First-principles data

| Formula | Symmetry | Method | Remark | Result |
|---|---|---|---|---|
| CuAlGaO4 | Imma | DFT (r2SCAN) | doubtful: the cells may differ in a second way, such as a distortion that only some of them made, so their differences needn't come from the stated change | density of states within about 0.4 eV of the Fermi level 0.144 states/eV per atom; highest zone-centre vibration of the computed cell 724.5 cm⁻¹ |
| Ba2Ag8ZnHg | P-6m2 | DFT (r2SCAN) | - | density of states within about 0.4 eV of the Fermi level 0.390 states/eV per atom; shear modulus (Hill average) 20.91 GPa; Young's modulus (Hill average) 56.33 GPa; elastic constant C11 85.40 GPa; elastic constant C12 41.55 GPa; elastic constant C13 50.03 GPa |
| La2SnSi3Sb2 | Fmmm | hybrid DFT (HSE06) | - | density of states within about 0.4 eV of the Fermi level 0.501 states/eV per atom; shear modulus (Hill average) 30.32 GPa; Young's modulus (Hill average) 79.04 GPa; highest zone-centre vibration of the computed cell 218.1 cm⁻¹; Poisson's ratio (Hill average) 0.303; longitudinal speed of sound in a polycrystal 4.125 km/s |
| Y3Sc5O4 | C2 | TM | - | density of states within about 0.4 eV of the Fermi level 0.699 states/eV per atom |
| Pt10InSn | C2/m | DFT (LDA) | - | density of states within about 0.4 eV of the Fermi level 0.860 states/eV per atom |
| NbNi2Si2 | Fmmm | rMS-RPBEl | - | density of states within about 0.4 eV of the Fermi level 0.558 states/eV per atom |
| Hf4Nb4NiPd3 | I4mm | rMS-RPBEl | - | density of states within about 0.4 eV of the Fermi level 0.779 states/eV per atom |
| In4AsP3 | Pm-3m | DFT (LDA) | - | density of states within about 0.4 eV of the Fermi level 0.484 states/eV per atom; energy of mixing from InP and InAs in the Fm-3m structure 9.459 meV/atom |